Calculated properties

harmonic transition-state theory on r2SCAN+rVV10//rev-vdW-DF2 predicts that the reaction Al(CH3)Br* → Al(CH3)* + Br* on Al/Sc-terminated Al3Sc(111) (remark: the same calculation in rev-vdW-DF2 missed its lab check on barriers) has a 200 °C forward rate constant, log10(k/s⁻¹) of 10.6, a 300 °C forward rate constant, log10(k/s⁻¹) of 11.0, a 400 °C forward rate constant, log10(k/s⁻¹) of 11.2 and a lg(k_rev/s⁻¹) at 300 °C, site-normalised, unit coverages of 9.8. r2SCAN+rVV10 on rescaled PBEsol geometries predicts that adsorbed atomic C on the (110) surface of Mo (Im-3m, #229) (unreconstructed vicinal (5 4 -1) surface, steps along [1-11], terrace width 11.5 Å, one C per 8.1 Å of step length, C at a step site coordinated to 1 step-edge, 1 terrace and 2 step-foot Mo atoms) (remark: not checked against measurements) has an E − E(most stable terrace site) of 0.09 eV. a collision-limit estimate on r2SCAN-D4//PBE0-D3(BJ) predicts that the gas-phase reaction OsO4 → OsO3 + O (remark: not checked against measurements) has a maximum possible log10 k∞ at 200 °C, k∞ in s⁻¹ of -35.8, a maximum possible log10 k∞ at 300 °C, k∞ in s⁻¹ of -26.4 and a maximum possible log10 k∞ at 400 °C, k∞ in s⁻¹ of -19.8. optB86b-vdW on r2SCAN geometries predicts that vacancy-mediated Al diffusion in W (Pm-3n, #223) (W-site substitutional–vacancy pair, vacancy also on the W site) (remark: the same calculation in r2SCAN missed its lab check on differences between solutes) has an Ea for diffusion, equilibrium cv of 6.17 eV and an extrinsic diffusion activation energy (fixed vacancy concentration) of 2.57 eV. transition-state theory on rev-vdW-DF2//r2SCAN+rVV10 gives the reaction O-H* + HfCp(OMe)3 → O-Hf(C5H5)(OMe)2* + MeOH (HfCp(OMe)3 = (cyclopentadienyl)trimethoxohafnium) at a full inhibitor layer of acetic acid (bound by AcOH + OH* → C2H3O2* + H2O; 3.4 per nm²) on amorphous SiO2 surface with an OH density of 4.1 nm⁻² (10 Pa gas pressure, 1.45 nm² cell) (remark: not checked against measurements; one patch of a glass that a learned potential made; the slab has a lower form; with estimated vibrations) a log10(net TOF / s⁻¹) at 150 °C, without competing reactions of -5.1, a log10(net TOF / s⁻¹) at 250 °C, without competing reactions of -5.3 and a log10(net TOF / s⁻¹) at 350 °C, without competing reactions of -5.4. detailed balance with unit sticking on r2SCAN+rVV10//rev-vdW-DF2 gives SiCl3F/RuSi(110) (CsCl-type, Ru/Si-terminated) (remark: the same calculation in rev-vdW-DF2 missed its lab check on binding energies) a common logarithm of the desorption rate coefficient k_des in s⁻¹ at 200 °C of 11.5, a common logarithm of the desorption rate coefficient k_des in s⁻¹ at 300 °C of 12.2 and a common logarithm of the desorption rate coefficient k_des in s⁻¹ at 400 °C of 12.6. r2SCAN+rVV10 predicts that an N atom (bonded to 2 C and Sn) of intact adsorbed Sn(NMe2)4 on clean (110) surface of NiAl (coverage 1.08 × 10¹⁴ cm⁻²) (remark: partly dissociated, with a bond stretched by over 18%) has a N–C bond length of 1.44 Å, a N–Sn bond length of 2.06 Å and a Δz above the uppermost heavy atom of the adsorbate-free surface of 4.4 Å. ωB97M-V//PBE0-D3(BJ) in PySCF gives the gas-phase reaction AlH3(N(CH3)3) → AlH2(N(CH3)3) + H (remark: not checked against measurements) an enthalpy change for the reaction at 298 K of 380.9 kJ/mol. r2SCAN+rVV10 gives a free-standing (110) film of 16 cation layers cut from zinc blende (F-43m) AlN (pristine surface, indexed using lattice parameters 4.4, 4.4 and 4.4 Å) (remark: not checked against measurements; the k-mesh can miss a band edge) an E_vac − E_CBM(bulk) averaged over both faces of 2.55 eV. transition-state theory on RPBE//r2SCAN+rVV10 predicts that the reaction GeH3SiH3(g) → GeH2SiH3* + H* (dissociative adsorption) at two bonded surface atoms (bare Si and bare Si) on otherwise H-covered Si(110) (1.25 nm² cell) (remark: r2SCAN+rVV10 missed its lab check on barriers) has a log10 of the barrier-crossing rate in s⁻¹ per vacant site from the gas phase at 400 °C and 1 Torr of -2.7, a log10 of the barrier-crossing rate in s⁻¹ per vacant site from the gas phase at 600 °C and 1 Torr of -1.7, a log10 of the barrier-crossing rate in s⁻¹ per vacant site from the gas phase at 800 °C and 1 Torr of -1.1 and a log10 of the barrier-crossing rate in s⁻¹ per vacant site from the gas phase at 1000 °C and 1 Torr of -0.6. transition-state theory on rev-vdW-DF2//r2SCAN+rVV10 gives the reaction O-H* + SiH2(NEt2)2 → O-SiH2(NEt2)* + HNEt2 (first ligand exchange) on hydroxylated monoclinic ZrO2(-111), with 4.5 bridging OH per nm² (1.33 nm² cell) (remark: r2SCAN+rVV10 missed its lab check on barriers; a higher saddle may lie on the way; the products lie above the transition state) a log10 of the rate coefficient in s⁻¹ for crossing the barrier out of the adsorbed state at 100 °C of 9.7, a log10 of the rate coefficient in s⁻¹ for crossing the barrier out of the adsorbed state at 200 °C of 10.3, a log10 of the rate coefficient in s⁻¹ for crossing the barrier out of the adsorbed state at 300 °C of 10.8 and a log10 of the rate coefficient in s⁻¹ for crossing the barrier out of the adsorbed state at 400 °C of 11.1. ωB97X-D3(BJ) gives gaseous C6F5 (name: pentafluorophenyl radical) a lowest Hirshfeld partial charge on any C atom of -0.01 e, a maximum C partial atomic charge (Hirshfeld) of 0.05 e, a net charge on each F atom from Hirshfeld population analysis of -0.04 e, a minimum stockholder (Hirshfeld) spin population at an individual C atom of -0.02, a maximum Hirshfeld atomic spin population for C of 0.79 and a Hirshfeld atomic spin population of each F of 0.01.